Calculated properties

At the BEEF-vdW level, Nb3CuAu2Zn6 (Cmmm, orthorhombic) shows a heat of formation of -0.11 eV per atom.
According to OFR2, Y2Sc2CSb2 (I4/mmm, tetragonal) (remark: doubtful: it includes the strain energy of another functional's geometry) has a heat of formation of -1.07 eV per atom.
At the HSE06 hybrid DFT level, Y2Zn6Ga (P-3m1, trigonal) (remark: doubtful: it includes the strain energy of another functional's geometry) shows a heat of formation of -0.34 eV per atom.
At the WC level, Zn2SbTe (P-6m2) shows a heat of formation of 0.02 eV per atom.
According to rev-vdW-DF2, Cs2SnSb2 (Ibam) has a heat of formation of -0.41 eV per atom.
According to HSE06 hybrid DFT, LuRhPt (Imma, orthorhombic) (remark: doubtful: it includes the strain energy of another functional's geometry) has a heat of formation of -1.04 eV per atom.
At the DFT-LDA level, K3HCl2 (P-3m1, trigonal) (remark: doubtful: it includes the strain energy of another functional's geometry) shows a heat of formation of -1.49 eV per atom.
At the r2SCAN meta-GGA level, Bi2InTe2Se2Cl (Cm, monoclinic) (remark: doubtful: it relaxed to a cell whose proportions differ from the given one's by over 8%) shows a heat of formation of -0.51 eV per atom.
At the BEEF-vdW level, ZrNbAlC (P-3m1, trigonal) shows a heat of formation of -0.61 eV per atom.
According to AM05, HfIrSi2 (Pmn21, orthorhombic) has a heat of formation of -0.76 eV per atom.
At the mBEEF level, Ag2In (Pmmn, orthorhombic) shows a heat of formation of -0.05 eV per atom.
According to r2SCAN meta-GGA, BaSnSb2O8 (P-3m1, trigonal) has a heat of formation of -1.69 eV per atom.
At the optB86b-vdW level, Rb2LaScS4 (P-3m1, trigonal) shows a heat of formation of -1.95 eV per atom.
According to BEEF-vdW, RbCu3S2 (C2/m, monoclinic) has a heat of formation of -0.51 eV per atom.
At the DFT-LDA level, AgBrCl (P21/m, monoclinic) (remark: doubtful: it relaxed to a cell whose proportions differ from the given one's by over 8%) shows a heat of formation of -0.68 eV per atom.
At the vdW-DF-C09 level, Ni3Zn3Ga (R-3m, rhombohedral) shows a heat of formation of -0.27 eV per atom.
At the r2SCAN meta-GGA level, Mg4PdGa (I422) shows a heat of formation of -0.36 eV per atom.
At the PET-OMat-S (machine-learned potential) level, LiAgAl2Te3Se (Cm) shows a heat of formation of -0.60 eV per atom.
At the r2SCAN meta-GGA level, Dy2O2Se (P-3m1) shows a heat of formation of -3.24 eV per atom.
According to PET-MAD-S 1.6 (machine-learned potential), CaAu5 (F-43m) has a heat of formation of -0.44 eV per atom.
At the SevenNet-l3i5 (machine-learned potential) level, FeRh3Al2 (P4/mmm) shows a heat of formation of -0.73 eV per atom.
At the BEEF-vdW level, Li2CdI4 (I-42m) shows a heat of formation of -1.17 eV per atom.
At the BEEF-vdW level, LaRh2Pt3 (Cmmm, orthorhombic) shows a heat of formation of -0.62 eV per atom.
At the DFT-LDA level, tetragonal PbWO4 (remark: doubtful: it includes the strain energy of another functional's geometry) shows a heat of formation of -2.16 eV per atom. As measured, PbWO4 (I41/a) has a formation enthalpy of -1121 kJ/mol (tetragonal).